First-principles data

crystal; case; functional; remark; result
hydroxylated alpha-phase Al2O3 (0001) with 15.3 × 10¹⁴ bridging OH groups per cm²; "surface O atom (bonded to H and 2 Al, and to Al of the adsorbate; donating 2 H bonds to O; 0.1 Å above the adsorbate-free surface's top heavy atom) beside the adsorbed product of the step O-AlMe(OiPr)* + O3 → O-AlMe(OCMe2-OOOH)* (earlier: AlMe2(OiPr) monomer binds at O-H and loses Me as CH4), at a coverage of 0.73/nm²"; HSE06 ΔSCF on r²SCAN+rVV10 geometries; "its lab check passed, but had no case like this; the product may have lower forms"; "O 1s BE (vs. E_vac of the adsorbate-free surface, one-point calibration to experiment) 536.18 eV; E_B(O 1s) − E_B(substrate O 1s) 2.02 eV"
a-SiO2 with CH3 bonded to surface Si at 4.1 groups/nm²; "O atom (bonded to C and Hf; one of 4 alike) of intact adsorbed Hf(OEt)4, at a coverage of 0.34/nm²"; r²SCAN ΔSCF on r²SCAN+rVV10 geometries; "its lab check passed, but had no case like this; one small patch, and a learned potential made the glass"; "O 1s BE (vs. E_vac of the adsorbate-free surface, one-point calibration to experiment) 535.71 eV; E_B(O 1s) − E_B(substrate O 1s) -1.62 eV; O 1s BE shift from the substrate line (initial-state part only) -1.28 eV; final-state term of ΔE_B(O 1s) relative to the substrate peak -0.34 eV"
amorphous HfO2 with 6.7 OH per nm²; "surface O atom (bonded to H and Hf, and to Ta of the adsorbate; donating an H bond to O; 0.1 Å below the adsorbate-free surface's top heavy atom) beside intact adsorbed Ta(NMe2)5, coverage 0.84 per nm²"; PBEsol ΔSCF on r²SCAN+rVV10 geometries; "its lab check passed, but had no case like this; one small patch, and a learned potential made the glass; a bond of the surface opens"; "O 1s BE (vs. E_vac of the adsorbate-free surface, one-point calibration to experiment) 535.49 eV; E_B(O 1s) − E_B(substrate O 1s) 0.97 eV"